DFT-r2SCAN run on La3RuPt2In3 in P-6 finished: theoretical E_g = 0.00 eV
DFT-r2SCAN run on Sr₈Ti₇SiO₂₄(210) surface in No. 221 finished: surface energy per unit area = 1.48 J m-2
DFT-r2SCAN run on EuSc₄O₆ in No. 63 finished: ΔE_f = -3.43 eV/atom
r2SCAN+rVV10 run on CdZn₂BeTe₄ in No. 111 finished: hydrogenic acceptor ionization energy E_A = 48.8 meV, acceptor Bohr radius = 14.4 angstrom, hydrogenic donor binding energy = 24.9 meV, donor Bohr radius = 28.7 angstrom, static relative permittivity ε_r screening a point charge = 10.1
DFT-r2SCAN run on Zn2AlAsSe2 in C222 finished: mass per unit volume = 4.74 g/cm³, energy relative to the most stable decomposition products = 26 meV atom⁻¹, E_coh per atom = 3.16 eV/atom
r2SCAN+rVV10 run on Ac₄PoTe₅ in No. 26 finished: B_0 = 47 GPa
DFT-r2SCAN run on NaTbS2 in R-3m, (10-14) surface finished: surface energy per unit area = 0.51 J m-2
DFT-r2SCAN run on TiNi₁₂Zn₃ in No. 229 finished: ΔE_f = -0.21 eV/atom
r2SCAN+U run on Ba₂FeTaO₆ in No. 225 finished: B_0 = 168 GPa
r2SCAN+D4 run on AlSbTeO₆ in No. 149 finished: magnetic moment per atom = 0.00 Bohr magnetons per atom
DFT-HSE06 run on Ba₄Pd₂HfO₈ in No. 71 finished: volume per atom = 16.3 Å³ per atom
DFT-r2SCAN run on BaAgF6 in R-3m (remark: the magnetic order is undecided) finished: magnetic moment per atom = 0.12 Bohr magnetons per atom
DFT-r2SCAN run on Cd2Si2AsP3 in C2 finished: magnetic moment per atom = 0.00 Bohr magnetons per atom
DFT-HSE06 run on BaFeO₄ in No. 62 finished: theoretical E_g = 3.41 eV
DFT-r2SCAN run on K₃Cu₃P₂ in No. 166 finished: magnetic moment per atom = 0.00 Bohr magnetons per atom
r2SCAN+D4 run on Bi₂SbTe₃ in No. 164 finished: modulus of rigidity (G) = 19 GPa, Young's modulus of elasticity = 46 GPa